DFT results

Formula  Space group  System  Functional  Remark  Result
ordered Hf0.5Zr0.5O2  Pc  vacancy-vacancy pair (V_Hf–V_O), polar orthorhombic phase, Hf and Zr in alternate (001) planes, charge -3, spin 1/2, on the O site with 2 Hf and 1 Zr at a mean 2.11 Å, about C1 symmetry, nucleus: Zr with 7 O at 2.04 to 2.28 Å, 3.55 Å from the atom with the most spin  PBEsol on HSE06 geometries  not checked against measurements  quadrupole interaction constant eQV_zz/h for zirconium-91 22.1 MHz
monoclinic zirconium oxide  P2_1/c  hydrogen-oxygen pair (H_i–O_i), charge 0, spin 1/2, about C1 symmetry, nucleus: Zr with 7 O at 2.04 to 2.30 Å, 2.22 Å from the atom with the most spin  PBEsol on HSE06 geometries  this charge is never the stable one  quadrupole interaction constant eQV_zz/h for zirconium-91 -34.6 MHz; net spin within the atom's Voronoi cell -0.010 electrons